First-principles data

| compound | case | theory | Ge-O distance at the transition state (a bond that the reaction forms) [Å] | Ge-H distance at the transition state (a bond that the reaction forms) [Å] | scissile O–H bond length in the transition structure [Å] | TS bond distance of the Ge–Ge bond cleaved in the reaction [Å] | TS imag. freq. (lower limit) [1/cm] |
|---|---|---|---|---|---|---|---|
| H-terminated Ge(111) (one H per surface Ge atom) | etch step (*Ge)2GeF2 + H2O(g) → (*Ge)GeF2(OH) + *GeH (H2O breaking the Ge-Ge back bond; once the site has reacted with 1 HF), in-plane cell area of 1.25 nm² | r²SCAN+rVV10 | 1.90 | 1.80 | 1.20 | 3.57 | 716 |